Simulation summary

Ru2PtNi (P2/m), at 3 GPa by PBE -> longest Ni bond length in the first coordination shell 2.682 Å, volume change -1.095 %
AsTaO4 (Cmmm, no. 65), at 4.5 gigapascals by LDA -> theoretical E_gap 0.77 eV